Computed values

Crystal  Space group  Case  Method  Ionization energy [eV]  lab value
(100) tetragonal Ga3AsSb2 surface  I-4m2, #119  4.2 Å thick  PBEsol  4.82  -
(001) scheelite-type ZrSiO4 surface  -  8.0 Å thick  PBE+rVV10L  7.40  -
(11-20) trigonal ordered HgSe0.5Te0.5 surface  P3m1, #156  6.6 Å thick  PBEsol  5.27  -
(10-10) WZ AlAs surface  -  3.5 Å thick  HSE06@PBE  6.08  AlAs (F-43m): ionisation energy = 6 eV